{"compound": "ordered AlAs0.2Sb0.8", "space_group": "I-4, No. 82", "system": "Te substituting for Sb (TeSb), 1/16 substitution", "method": "MS1", "remark": "doubtful: it includes the strain energy of another functional's geometry", "substitution energy E_sub [eV]": 0.6}
{"compound": "Al3B2P4As", "space_group": "Cm, No. 8", "method": "DFT (r2SCAN)", "atomic volume [Å^3/atom]": 17}